RPBE on r2SCAN geometries run on Al₃Sc [No. 221], vacancy-mediated migration of Ru, replacing aluminum, with an aluminum-site vacancy as its partner (remark: not checked against measurements) finished: Eb(solute–vacancy), with Eb > 0 for attraction = -0.02 eV
optB86b-vdW on r2SCAN geometries run on Ti₂N [No. 136], vacancy-mediated migration of Ag, replacing titanium, with a titanium-site vacancy as its partner (remark: not checked against measurements; the host rearranges differently round the pair and the lone vacancy) finished: Eb(solute–vacancy), with Eb > 0 for attraction = 0.84 eV
PBEsol on r2SCAN geometries run on Ti₂AlC [No. 194], vacancy-mediated migration of Cu, replacing aluminum, with an aluminum-site vacancy as its partner (remark: not checked against measurements) finished: Eb(solute–vacancy), with Eb > 0 for attraction = 0.14 eV
optB86b-vdW on r2SCAN geometries run on MoN [No. 62], vacancy-mediated migration of Ni, replacing molybdenum, paired with a molybdenum vacancy, with b < c < a (remark: not checked against measurements; the perfect host can distort, which makes this less sure) finished: Eb(solute–vacancy), with Eb > 0 for attraction = 0.38 eV